First-principles data

compound & space group & method & volume [Å³ per atom] \\
\hline
MgN4Th2Zn & Pmma & r²SCAN & 14.0 \\
Cs2Y2(SeO5)(SeO4)2 & C2/c & r²SCAN & 18.3 \\